* ScInS3 (Cmc21), sheet, 1 layer: r2SCAN+D3(BJ) (remark: doubtful) electron effective mass m* 0.59 mₑ
* PtLa₂As₂ (#194), substitutional bismuth on the arsenic site (Bi_{As}) (6-fold site), 1-in-12 replacement: DFT-HSE06 energy of substitution 1.2 eV
* TaTlFr₂O₄ (#44): DSH calculated widest gap in the density of states around E_F 6.100 eV, calculated electronic gap between occupied and empty levels 6.100 eV
* (001) Cu₄Ni₄Rh surface (#139), t_film = 5.3 Å: DFT-PBEsol net magnetization 0.4 μB/atom
* (010) SnPdZr surface (#62), t_film = 6.8 Å: rev-vdW-DF2 density of states within about 0.2 eV of the Fermi energy 0.952 states/eV per atom
* Ga₅RuY (#123), substitutional silver on the ruthenium site (Ag_{Ru}), 1-in-4 replacement: DFT (LDA) density of states within about 0.4 eV of the Fermi energy 0.338 states/eV per atom
* CuAsO2 (P-1), sheet, 2 layers: HSE06+D3(BJ) calculated direct band gap 2.701 eV, directional harmonic mean hole mass ⟨1/m_h*⟩⁻¹ 0.848 mₑ
* beta-CuB₄O₇, substitutional silicon on the boron site (Si_{B}) (site 2 of 2), 1-in-16 replacement: DD-RSH-CAM (remark: doubtful: the run may have ended in a false, metastable or unconverged electronic or spin state) calculated widest gap in the density of states around E_F 5.102 eV, calculated electronic gap between occupied and empty levels 0.717 eV
* Zr₂Lu₂O₇ pyrochlore: DFT-r2SCAN electron effective mass m* 0.60 mₑ
* SnSi2N4 (Cc), neutral Sn vacancy, 28-atom cell, from the pure elements: DFT-PBEsol formation energy 7.2 eV
* Al₉Pd₅Ag (#146): optB88-vdW (remark: doubtful: it includes the strain energy of another functional's geometry) E_form -0.7 eV per atom
* Cu₃AsS₄ (#121), substitutional iron on the copper site (Fe_{Cu}) (site 1 of 2), 1-in-12 replacement: r2SCAN+rVV10 energy of substitution 0.1 eV